DFT results

HISS gives the fluorine-on-oxygen substitutional defect in InGaZnO4 (amorphous, low density, 5.53 g/cm³) (original O-site coordination: 1 Ga + 2 Zn at 1.85, 1.87 and 1.97 Å, respectively) (remark: a learned potential made the glass; not checked against measurements; one site in one model; includes a lasting rearrangement of the glass) a (1+/1-) charge transition level below the CBM of -0.68 eV.